First-principles data

formula	space group	theory	CBM effective mass [m_e]
Cd<sub>5</sub>ZnS<sub>3</sub>Se<sub>3</sub>	P3m1	GGA-PBEsol	0.08